DFT results

Task: estimate the HSE result for monoclinic CaCu2Sn2 (C2/m).
Answer: volume per atom 21.5 Å^3/atom